Compound, Symmetry, Theory, Energy of formation [eV per atom]
VTaC2, #187, MACE-MPA-0 (machine-learned potential), -0.35
Hf2CB, #166, optB88-vdW, -0.78